Calculated properties

Sc8Ru3Rh3Si2 in Pm-3m by r2SCAN => formation energy from the elements -0.8 eV per atom
tetragonal YRe4B4 in #86 by PBE => formation energy from the elements -0.4 eV per atom
SrPt2Zn3 in P6/mmm by r2SCAN => modulus of elasticity in shear 41 GPa, Young's modulus E 109 GPa
BiSnBr2 in P21/m, gap: HSE06, wavelength: 589, thickness: 500 by r2SCAN+rVV10 with independent particles and HSE06's gap, where absorption reaches 1 per μm => absorption onset (α = 1 μm⁻¹) 0.77 eV